Simulation summary

one-shot HSE06 on r2SCAN+rVV10 orbitals and geometries run on vacuum-separated HfO2 (001) slab containing 6 cation layers and constructed from the monoclinic structure (space group P21/c), 2×1 cell, bare, doped with 2 Al for Hf and 1 O vacancy per 53 Å² cell, dopants in the outermost cation layer (remark: not checked against measurements) finished: ΔE_sol vs. corundum and monoclinic HfO2 = 0.174 eV per Al